According to DFT-HSE06, Mg₂InPN₄ (space group Pmn2₁) has a calculated lowest direct bandgap of 3.29 eV, a theoretical density of 4.39 g/cm^3 and an energy relative to the most stable decomposition products of 26 meV/atom.

At the DFT-r2SCAN level, Sr₃Mg₂CdZn₃Sb₆ (space group Pnma) shows a calculated lowest direct bandgap of 0.62 eV.